{"formula": "CuNiSb", "sg": "P4/nmm", "xc": "LDA (VWN)", "N(E) within ~0.2 eV of EF [states/eV per atom]": 0.593}
{"formula": "InSb-IV", "sg": "Cmcm", "case": "[100] axis strained uniaxially by +1.2%", "xc": "LDA", "N(E) within ~0.4 eV of EF [states/eV per atom]": 0.389}
{"formula": "ZrTiNb₂N₂", "sg": "Pm", "xc": "r2SCAN", "crystal density [g cm⁻³]": 7.111, "mean NN distance [Å]": 2.143, "a-axis length [Å]": 4.948, "unit-cell parameter b [Å]": 3.056, "c-axis length [Å]": 5.454, "angle between the a and c axes of the conventional cell [degrees]": 91.94}
{"formula": "WCu₃", "sg": "Pmm2", "case": "at the lattice parameters of WAl₃", "xc": "r2SCAN", "N(E) within ~0.2 eV of EF [states/eV per atom]": 0.706, "mean Fermi velocity ⟨vF⟩ [10⁵ m/s]": 3.033, "ħω_p (directional average) [eV]": 3.892, "direction-averaged resistivity scaling figure of merit (ρ0λ) [10⁻¹⁶ Ω m²]": 12.90}
{"formula": "Y5AlN6", "sg": "Cmmm", "case": "on the lattice of Sc5AlN6", "xc": "r2SCAN", "remark": "without LO-TO splitting", "ω_max(Γ) [cm-1]": 749}
{"formula": "K2CdGeSe4", "sg": "I-4", "xc": "HSE06", "theoretical Eg (direct) [eV]": 2.560, "mh* (harmonic average over directions) [m₀]": 0.766}
{"formula": "VTaRh6", "sg": "P4/mmm", "xc": "LDA", "heat of formation [eV/atom]": -0.51}
{"formula": "PbVO₂H", "sg": "P4/mmm", "xc": "PBEsol", "remark": "not the ground state; doubtful", "C44 [GPa]": 54.33, "Hill-averaged Poisson ratio": 0.298, "longitudinal sound speed in the polycrystalline material [km/s]": 4.978, "transverse acoustic velocity vT in polycrystalline form [km/s]": 2.672, "θD from elastic constants [K]": 395.2}
{"formula": "Pt2Mo-type MoNi₂", "xc": "WC", "V/N [Å³/atom]": 11.9}
{"formula": "Y3LuGaB3", "sg": "Cm", "xc": "MACE-MPA-0 (machine-learned potential)", "θD from elastic constants [K]": 299.3}
{"formula": "Rb₂K₂BeP₂", "sg": "R3m", "xc": "r2SCAN", "static k value": 8.0}
{"formula": "SrBiO₃", "sg": "R3", "xc": "N12", "heat of formation [eV/atom]": -1.80}
{"formula": "Pt₂Se₃Te", "sg": "P3m1", "xc": "rVV10", "N(E) within ~0.2 eV of EF [states/eV per atom]": 0.321}
{"formula": "IrCuAl₂", "sg": "P6̄m2", "case": "at the lattice parameters of NiCuAl₂", "xc": "HSE06", "theoretical energy gap [eV]": 0.00}
{"formula": "WTi₃C₄", "sg": "Pmm2", "xc": "HISS", "V/N [Å³/atom]": 10.5}
{"formula": "SrCa₅O₆", "sg": "C2/m", "case": "(001)-plane biaxial strain: -0.5%", "xc": "GW (G0W0@PBEsol)", "theoretical Eg (direct) [eV]": 6.004}